Compound, Case, Theory, Remark, Result
gaseous Al(CH3O)(CH3)Cl, -, ωB97X-D3(BJ), -, dipole moment 1.05 D
isolated neutral Rb–Tl atom pair, "lowest-lying state found, taken as positive with the positive pole at Tl", scalar-relativistic r2SCAN, -, electric dipole moment at an internuclear distance of 2.4 Å -7.67 D; electric dipole moment at an internuclear distance of 2.6 Å -8.01 D; electric dipole moment at an internuclear distance of 2.8 Å -8.47 D; electric dipole moment at an internuclear distance of 3 Å -4.93 D
gaseous SbH2, -, PBE0-D3(BJ), -, dipole moment 0.24 D; E_HOMO -6.38 eV; calculated ε_LUMO − ε_HOMO 3.27 eV; vibrational zero-point energy 28.4 kJ/mol; entropy at 298 K and standard pressure 235 J/(mol K); harmonic frequency of the mode with the highest IR intensity 1955 cm-1
isolated neutral B–Mn atom pair, "lowest-lying state found, taken as positive with the positive pole at Mn", scalar-relativistic r2SCAN, -, electric dipole moment at an internuclear distance of 0.1 Å 2.91 D; electric dipole moment at an internuclear distance of 0.125 Å 2.96 D; electric dipole moment at an internuclear distance of 0.15 Å 2.90 D; electric dipole moment at an internuclear distance of 0.2 Å 2.70 D; electric dipole moment at an internuclear distance of 0.25 Å 2.50 D; electric dipole moment at an internuclear distance of 0.3 Å 2.26 D
gaseous Co(NH2NH)Cl, -, ωB97X-D3(BJ), -, dipole moment 5.68 D
gaseous Cr(CH2SiMe3)4 (CH2SiMe3 has SMILES C[Si](C)(C)[CH2-]), "from the crystal with space group C2/c, 2 formula units per primitive cell, an ordered model of a disordered crystal", rev-vdW-DF2, -, dipole moment 0.12 D; average Cr-C bond distance 1.980 Å
isolated neutral Y–In atom pair, "lowest-lying state found, taken as positive with the positive pole at In", scalar-relativistic r2SCAN, -, electric dipole moment at an internuclear distance of 0.3 Å -1.30 D; electric dipole moment at an internuclear distance of 0.35 Å -2.61 D; electric dipole moment at an internuclear distance of 0.4 Å -1.88 D; electric dipole moment at an internuclear distance of 0.45 Å -0.85 D; electric dipole moment at an internuclear distance of 0.5 Å -2.47 D; electric dipole moment at an internuclear distance of 0.6 Å -4.49 D
gaseous TaCl3Br, name: bromotrichlorotantalum, ωB97M-V without VV10//ωB97X-D3(BJ), -, dipole moment 0.11 D
an isolated pair of neutral Ge and Se atoms, "lowest electronic state found, positive if the Se end is positive", scalar-relativistic r2SCAN, -, electric dipole moment at an internuclear distance of 0.25 Å 2.33 D; electric dipole moment at an internuclear distance of 0.3 Å 2.14 D; electric dipole moment at an internuclear distance of 0.35 Å 1.90 D; electric dipole moment at an internuclear distance of 0.4 Å 1.51 D; electric dipole moment at an internuclear distance of 0.45 Å 1.28 D; electric dipole moment at an internuclear distance of 0.5 Å 0.73 D
gaseous Ca(O2CH), name: (formato)calcium, ωB97M-V without VV10//ωB97X-D3(BJ), -, dipole moment 0.83 D
gaseous Al(NMe3)2Cl2H, "from the crystal with space group Pnma, 4 formula units per primitive cell", rev-vdW-DF2, -, dipole moment 2.28 D; average Al-Cl bond distance 2.196 Å; average Al-N bond distance 2.184 Å
gaseous Ru(hfac)2, hfac: hexafluoroacetylacetonato, PBE0-D3(BJ), -, dipole moment 0.01 D; E_HOMO -6.95 eV; calculated ε_LUMO − ε_HOMO 3.36 eV; vibrational zero-point energy 356.6 kJ/mol; entropy at 298 K and standard pressure 708 J/(mol K); harmonic frequency of the mode with the highest IR intensity 1208 cm-1
gaseous Al(N(CH3)2)(CH3)2, -, ωB97X-D3(BJ), -, dipole moment 0.17 D
an isolated pair of neutral B and F atoms, "lowest electronic state found, positive if the F end is positive", scalar-relativistic r2SCAN, -, electric dipole moment at an internuclear distance of 0.6 Å 3.04 D; electric dipole moment at an internuclear distance of 0.7 Å 2.93 D; electric dipole moment at an internuclear distance of 0.8 Å 2.74 D; electric dipole moment at an internuclear distance of 0.9 Å 2.49 D; electric dipole moment at an internuclear distance of 1 Å 2.18 D; electric dipole moment at an internuclear distance of 1.1 Å 1.81 D
isolated neutral Ca–Se atom pair, "lowest-lying state found, taken as positive with the positive pole at Se", scalar-relativistic r2SCAN, -, electric dipole moment at an internuclear distance of 2 Å -7.78 D; electric dipole moment at an internuclear distance of 2.2 Å -9.17 D
isolated neutral B–Ga atom pair, "lowest-lying state found, taken as positive with the positive pole at Ga", scalar-relativistic r2SCAN, -, electric dipole moment at an internuclear distance of 1.4 Å 0.76 D; electric dipole moment at an internuclear distance of 1.5 Å 0.80 D; electric dipole moment at an internuclear distance of 1.6 Å 0.90 D; electric dipole moment at an internuclear distance of 1.8 Å 1.16 D
isolated neutral Ne–Br atom pair, "lowest-lying state found, taken as positive with the positive pole at Br", scalar-relativistic r2SCAN, -, electric dipole moment at an internuclear distance of 1 Å -0.92 D; electric dipole moment at an internuclear distance of 1.1 Å -1.28 D; electric dipole moment at an internuclear distance of 1.2 Å -1.84 D; electric dipole moment at an internuclear distance of 1.3 Å -2.51 D; electric dipole moment at an internuclear distance of 1.4 Å -2.97 D; electric dipole moment at an internuclear distance of 1.5 Å -2.91 D
gaseous La(OH), name: hydroxolanthanum, ωB97M-V without VV10//ωB97X-D3(BJ), -, dipole moment 0.31 D
gaseous SiMe2(iPr), name: isopropyldimethylsilicon, ωB97M-V without VV10//ωB97X-D3(BJ), -, dipole moment 0.61 D
gaseous Nb(C2H6Se)Cl5 (C2H6Se has SMILES C[Se]C), "from the crystal with space group Cmc21, 2 formula units per primitive cell", rev-vdW-DF2, -, dipole moment 4.66 D; lowest harmonic vibrational frequency 35 cm-1; average Nb-Cl bond distance 2.329 Å; average Nb-Se bond distance 2.881 Å
gaseous Hf(OC6H5)(CH3O)(MeCp)2, -, ωB97X-D3(BJ), -, dipole moment 2.42 D
gaseous AlEt3(NMe3), -, PBE0-D3(BJ), -, dipole moment 5.28 D; E_HOMO -6.19 eV; calculated ε_LUMO − ε_HOMO 5.75 eV; vibrational zero-point energy 833.9 kJ/mol; entropy at 298 K and standard pressure 540 J/(mol K); harmonic frequency of the mode with the highest IR intensity 3021 cm-1
gaseous Ga2(C7H17N2O)2(Me)4 (C7H17N2O has SMILES CN(C)CC([O-])CN(C)C), "from the crystal with space group P-1, 1 formula unit per primitive cell, hypothetical packing copied from the In analogue, an ordered model of a disordered crystal", rev-vdW-DF2, -, dipole moment 0.53 D; average Ga-O bond distance 2.020 Å; average Ga-C bond distance 1.973 Å
an isolated pair of neutral Rb and Os atoms, "lowest electronic state found, positive if the Os end is positive", scalar-relativistic r2SCAN, -, electric dipole moment at an internuclear distance of 1.4 Å -0.33 D; electric dipole moment at an internuclear distance of 1.5 Å -0.44 D; electric dipole moment at an internuclear distance of 1.6 Å -1.04 D; electric dipole moment at an internuclear distance of 1.8 Å -2.46 D; electric dipole moment at an internuclear distance of 2 Å -4.10 D; electric dipole moment at an internuclear distance of 2.2 Å -6.22 D
gaseous [Lu(OiPr)3]2, -, PBE0-D3(BJ), -, dipole moment 0.51 D; E_HOMO -6.94 eV; calculated ε_LUMO − ε_HOMO 6.35 eV; vibrational zero-point energy 1538.7 kJ/mol; entropy at 298 K and standard pressure 994 J/(mol K); harmonic frequency of the mode with the highest IR intensity 1218 cm-1
gaseous Fe(CO)3(PH3), name: tricarbonyl(phosphine)iron, ωB97M-V without VV10//ωB97X-D3(BJ), a ground state's spin is unsure, dipole moment 4.54 D
an isolated pair of neutral B and Au atoms, "lowest electronic state found, positive if the Au end is positive", scalar-relativistic r2SCAN, -, electric dipole moment at an internuclear distance of 0.5 Å -0.92 D; electric dipole moment at an internuclear distance of 0.6 Å -0.98 D; electric dipole moment at an internuclear distance of 0.7 Å -3.35 D; electric dipole moment at an internuclear distance of 0.8 Å -2.03 D; electric dipole moment at an internuclear distance of 0.9 Å -1.20 D; electric dipole moment at an internuclear distance of 1 Å -0.55 D
gaseous MoF5(NiPr2), -, PBE0-D3(BJ), -, dipole moment 6.75 D; E_HOMO -8.18 eV; calculated ε_LUMO − ε_HOMO 3.84 eV; vibrational zero-point energy 546.2 kJ/mol; entropy at 298 K and standard pressure 538 J/(mol K); harmonic frequency of the mode with the highest IR intensity 695 cm-1
gaseous SiCl3NHNH2, -, ωB97X-D3(BJ), -, dipole moment 1.12 D
gaseous Si(NEt2)(OMe)3, name: (diethylamino)trimethoxysilane, ωB97M-V without VV10//ωB97X-D3(BJ), -, dipole moment 1.00 D
gaseous MoH3Cp, -, ωB97X-D3(BJ), -, dipole moment 3.68 D
gaseous SiCl3(NH3), name: amminetrichlorosilicon, ωB97M-V without VV10//ωB97X-D3(BJ), -, dipole moment 5.18 D